Computed values

amorphous Ga-Zn mixed oxide with a molar Ga-to-Zn ratio of 2:1, Ga atom (bonded to 4 O; 3.28 Å from the defect) at an O vacancy holding one H (charge +1; as H on metal; the missing O was bonded to 2 Ga and 1 Zn; nearest metals Zn at 1.7 Å, Ga at 1.8 Å, Ga at 3.1 Å, Ga at 3.3 Å and Ga at 3.3 Å)
functional: HSE06 on r2SCAN geometries
remark: such values missed their lab check; a learned potential made the glass
⁷¹Ga quadrupolar coupling constant C_Q: 20.0 MHz

amorphous Ga-Zn mixed oxide with a molar Ga-to-Zn ratio of 5:1, Ga atom (bonded to 4 O; to 5 O without the defect; 2.34 Å from the defect) at an O vacancy (charge +2; the missing O was bonded to 4 Ga; nearest metals Ga at 2.0 Å, Ga at 2.1 Å, Ga at 2.3 Å, Ga at 2.4 Å and Ga at 3.6 Å)
functional: LAK on r2SCAN geometries
remark: such values missed their lab check; a learned potential made the glass; the sign means little, as η is near 1
⁷¹Ga quadrupolar coupling constant C_Q: -9.2 MHz

amorphous Ga-Zn oxide (Ga:Zn = 1:1), Ga atom (bonded to 6 O; to 5 O without the defect; 3.91 Å from the defect) at an O vacancy (charge +2; the missing O was bonded to 4 Zn; nearest metals Zn at 2.3 Å, Zn at 2.5 Å, Zn at 2.7 Å, Zn at 2.7 Å and Ga at 3.3 Å)
functional: LAK on r2SCAN geometries
remark: such values missed their lab check; a learned potential made the glass
⁷¹Ga quadrupolar coupling constant C_Q: -27.2 MHz

low-density non-crystalline InGaZnO₄ (mass density 4.75 g/cm³), Ga atom (with a share of the trapped electrons; neighbours O at 1.85, 1.97, 2.06 and 2.27 Å; nearest metal Zn at 2.74 Å; 1.43 Å from the defect) at an O vacancy (charge 0; the missing O was bonded to 2 In and 1 Ga; nearest metals Ga at 1.4 Å, In at 2.0 Å, In at 2.0 Å, Ga at 3.1 Å and Zn at 3.1 Å)
functional: LAK on r2SCAN geometries
remark: such values missed their lab check; a learned potential made the glass
⁷¹Ga quadrupolar coupling constant C_Q: -20.8 MHz
asymmetry parameter η of the electric field gradient tensor: 0.64